## cuprite (Cu$_2$O), $\mathrm{Zn_{Cu}}$ center, charge -1, atom: Cu with 2 O at 1.89 Å and 1 Zn at 2.48 Å, 2.5 Å from the defect
DFT (r2SCAN) results
QTAIM atomic charge of Cu in the ground state: 0.50 e
change in Cu Bader charge relative to the perfect crystal: -0.05 e